First-principles data

compound  space group  case  theory  remark  result
Si  Fd-3m  Nb on Si's site at the 90° Shockley partial, Burgers vector 1/6⟨112⟩, line along ⟨110⟩, glide plane (111), core structure: glide set, with the double-period reconstruction, one defect per 15.4 Å of line  r²SCAN  this method missed its lab check  dislocation binding energy of the defect with charge 0, positive if attractive 1.40 eV; dislocation binding energy of the defect with charge +1, positive if attractive 1.26 eV; dislocation binding energy of the defect with charge -1, positive if attractive 1.27 eV
SiC  #216  Fe_Si substitutional defect in the Si core of a pure-edge Lomer dislocation, Burgers vector 1/2⟨110⟩, line along ⟨110⟩, glide plane (001), core structure: 5/7 ring, one defect per 12.3 Å of line  dielectric-dependent r2SCAN hybrid on r2SCAN geometries  the same calculation in r2SCAN missed its lab check in Si; the crystal between the cell's cores is strongly sheared  dislocation binding energy of the defect with charge -1, positive if attractive 1.10 eV
AlN  #186  N_i at the threading screw dislocation (b = c), pure screw, b = [0001] along its own line, minimum-energy core found, single defect in a cell 10.0 Å long along the line  HSE06 on r2SCAN geometries  the same calculation in r2SCAN missed its lab check in Si  dislocation binding energy of the defect with charge -1, positive if attractive 5.00 eV; dislocation binding energy of the defect with charge +1, positive if attractive 5.24 eV
InP  F-43m  As on In's site at the P core of the 30° Shockley partial, Burgers vector 1/6⟨112⟩, line along ⟨110⟩, glide plane (111), core structure: glide set, with its core atoms paired along the line, one defect per 16.7 Å of line  r²SCAN  this method missed its lab check in Si  binding energy to the dislocation (positive = attractive) for a mid-gap Fermi level, charge state 0 at the core and +1 in the bulk 0.74 eV; dislocation binding energy of the defect with charge +1, positive if attractive 0.19 eV; dislocation binding energy of the defect with charge 0, positive if attractive 0.87 eV
Ge  #227  As_Ge at the 90° Shockley partial, Burgers vector 1/6⟨112⟩, line along ⟨110⟩, glide plane (111), core structure: glide set, with the single-period reconstruction, one defect per 16.1 Å of line  HSE06 on r2SCAN geometries  the same calculation in r2SCAN missed its lab check in Si; an electronic state is unsure  segregation energy to the dislocation with EF at VBM + 0.04 eV, sign chosen so that positive means attraction 0.24 eV; segregation energy to the dislocation with EF at VBM + 0.61 eV, sign chosen so that positive means attraction 0.90 eV
Pt  #225  substitutional P on the Pt site at the 1/2⟨110⟩ 60° dislocation, slip vector 1/2⟨110⟩ on (111), line sense along ⟨110⟩, one defect per 8.3 Å of dislocation length  RPBE on PBEsol geometries  the same calculation in r2SCAN missed its lab check in other metals  Eb to the dislocation, positive if attractive 1.51 eV
ZnS  F-43m  N on S's site at the Zn core of the 30° Shockley partial, Burgers vector 1/6⟨112⟩, line along ⟨110⟩, glide plane (111), core structure: glide set, unreconstructed, one defect per 15.2 Å of line  r²SCAN  this method missed its lab check in Si; includes the potential of a charged line, which depends on the cell  dislocation binding energy of the defect with charge -1, positive if attractive 0.86 eV
GaAs  #216  O interstitial at the As-core 90° Shockley partial dislocation, Burgers vector 1/6⟨112⟩, line along ⟨110⟩, glide plane (111), core structure: glide set, with the double-period reconstruction, one defect per 16.0 Å of line  r²SCAN  this method missed its lab check in Si  segregation energy to the dislocation with EF at VBM + 0.2 eV, sign chosen so that positive means attraction 1.03 eV; segregation energy to the dislocation with EF at VBM + 0.82 eV, sign chosen so that positive means attraction 1.79 eV
GaN  #186  interstitial hydrogen at an a-type threading edge dislocation (TED), Burgers vector 1/3⟨11-20⟩, line along [0001], glide plane (1-100), core structure: 8 ring, one defect per 10.4 Å of line  r²SCAN  this method missed its lab check in Si; the clean core has a lower form, which was corrected for; the core shifts or is rebuilt, so it depends on the defects' spacing  dislocation binding energy of the defect with charge +1, positive if attractive 2.57 eV; dislocation binding energy of the defect with charge -1, positive if attractive 3.95 eV
Ta  #229  P_Ta at a ⟨100⟩-type edge dislocation, ⟨100⟩(011) slip system, dislocation line along ⟨011⟩, one defect every 9.3 Å along the dislocation  RPBE on PBEsol geometries  the same calculation in r2SCAN missed its lab check  Eb to the dislocation, positive if attractive 2.88 eV
BN  F-43m  B on N's site at the perfect screw dislocation, Burgers vector 1/2⟨110⟩, line along ⟨110⟩, lowest core structure found, one defect per 10.2 Å of line  dielectric-dependent r2SCAN hybrid on r2SCAN geometries  the same calculation in r2SCAN missed its lab check in Si  binding energy to the dislocation (positive = attractive) for a mid-gap Fermi level, charge state 0 at the core and -1 in the bulk 2.90 eV
GaP  F-43m  In on Ga's site at the Ga core of the 30° Shockley partial, Burgers vector 1/6⟨112⟩, line along ⟨110⟩, glide plane (111), core structure: glide set, with its core atoms paired along the line, one defect per 15.4 Å of line  dielectric-dependent r2SCAN hybrid on r2SCAN geometries  the same calculation in r2SCAN missed its lab check in Si  dislocation binding energy of the defect with charge 0, positive if attractive 0.24 eV